DFT results

1. BiNiO(AsO4) in P-1, temperature: 300, mass of: Bi, mass: 59.0: Boltzmann equation in r2SCAN, with Bi's mass set to 59 (remark: without scattering by spins) mean lattice thermal conductivity at 300 K by the Boltzmann equation in r2SCAN, with one element's mass changed 5.97 W/(m K), lattice thermal conductivity in its best direction at 300 K by the Boltzmann equation in r2SCAN, with one element's mass changed 7.08 W/(m K), lattice thermal conductivity in its worst direction at 300 K by the Boltzmann equation in r2SCAN, with one element's mass changed 4.54 W/(m K), ratio of the best direction's lattice thermal conductivity to the worst's at 300 K by the Boltzmann equation in r2SCAN, with one element's mass changed 1.56, mean lattice thermal conductivity with one isotope of each element at 300 K by the Boltzmann equation in r2SCAN, with one element's mass changed 5.98 W/(m K), lattice thermal conductivity along a at 300 K by the Boltzmann equation in r2SCAN, with one element's mass changed 6.75 W/(m K)
2. (118) Sr2Pd4As3 surface in I-4m2: r²SCAN surface energy 0.93 J/m²
3. Zn4Sn2O7(O3) in Imm2: r²SCAN shear modulus 19 GPa, Young's modulus 52 GPa
4. (001) SrZnCl4 surface in I4_1/a: r²SCAN surface energy 0.25 J/m²
5. Ca2RhPtP2 in Pmc2_1: r²SCAN volume 17.6 Å³ per atom
6. ScAl3N4 in Amm2, temperature: 300, grain: 20, mass of: Sc, mass: 69.7: Boltzmann equation in r2SCAN, with Sc's mass set to 69.7 mean lattice thermal conductivity in grains of 20 nm at 300 K by the Boltzmann equation in r2SCAN, with one element's mass changed 17.15 W/(m K)
7. Cu2GaAlS4 in I-4: r²SCAN bulk modulus 87 GPa
8. Ni4Nb2O9 in P-3c1: Boltzmann equation in r2SCAN+U (remark: without scattering by spins) ratio of the best direction's lattice thermal conductivity to the worst's at 300 K by the Boltzmann equation in r2SCAN+U 1.09, lattice thermal conductivity in its worst direction at 300 K by the Boltzmann equation in r2SCAN+U 6.56 W/(m K), mean lattice thermal conductivity at 300 K by the Boltzmann equation in r2SCAN+U 6.95 W/(m K), mean lattice thermal conductivity in r2SCAN+U at 300 K in grains of 20 nm 2.75 W/(m K)